HSE06, intrinsic part, bands filled at 300 K gives the barium bismuth oxide BaBi6O (P-3m1, no. 164) a spin-Hall conductivity (SHC) at the HSE06 level of 457 ħ/e S/cm and a collinear spin Hall conductivity from HSE06 with spins parallel to the spin current of 307 ħ/e S/cm.

HSE06, intrinsic part, bands filled at 300 K gives AcAu5 intermetallic (P6/mmm, no. 191) a spin-Hall conductivity (SHC) at the HSE06 level of 831 ħ/e S/cm and a collinear spin Hall conductivity from HSE06 with spins parallel to the spin current of 442 ħ/e S/cm.